First-principles data

At the optB88-vdW//rev-vdW-DF2 level, Mo(N(CH3)2)4 adsorbed on Mo(321) (remark: the same calculation in rev-vdW-DF2 missed its lab check; some starts fell apart, so it may be short-lived) shows an adsorption energy (negative values indicate binding) of -4.26 eV and a formation energy relative to Mo(s), CH4(g), NH3(g) and H2(g) of 4.57 eV.
At the HSE06-D3//r2SCAN+rVV10 level, dichloro(tetramethylethylenediamine)cobalt adsorbed on hydroxylated α-Al2O3(0001), with 15.3 bridging OH per nm² (adsorbed without dissociation, 0.73/nm²) (remark: not checked against measurements) shows an E_ads (negative for stable adsorption) of -1.25 eV.
According to rev-vdW-DF2, ZnMe2 adsorbed on TiN(111), with a full layer of NH in the places of the next N (coverage 1.08 per nm², intact) (remark: not checked against measurements; an idealized termination) has an E_ads (negative for stable adsorption) of -0.35 eV.
At the r2SCAN+rVV10 level, MoOCl4(ads) on Si0.5Ge0.5(100)-(2×1)-H, with two H per dimer, one on each atom (adsorbed without dissociation, 0.82/nm²) (remark: not checked against measurements; the gap nearly closes, so it's sensitive to the cell and method; one random arrangement of the alloy) shows an E_ads (negative for stable adsorption) of -0.88 eV.